clean Cu(110), MoCl5 adsorbed on a full inhibitor layer of butanethiol (bound by BuSH → C4H9S* + ½ H2; 5.6 per nm²), less one molecule per cell,, supercell area 1.08 nm², p_gas = 10 Pa by transition-state theory on r²SCAN+rVV10 (remark: not checked against measurements; it binds more strongly between the inhibitors; the adsorbed precursor is ionized, so this holds only at about one per cell; with estimated vibrations) -> lg θeq for molecular adsorption at 400 °C, with no reactions considered -1.7
Ru(0001) surface covered by a quarter monolayer of oxygen on hcp sites in a (2×2) pattern, tetrakis(dimethylamido)hafnium adsorbed on a full inhibitor layer of aniline (bound by aniline → C6H6N* + ½ H2; 4.0 per nm²), supercell area 1.76 nm², p_gas = 10 Pa by transition-state theory on optB88-vdW//r²SCAN+rVV10 (remark: not checked against measurements; with estimated vibrations) -> lg θeq for molecular adsorption at 250 °C, with no reactions considered -7.6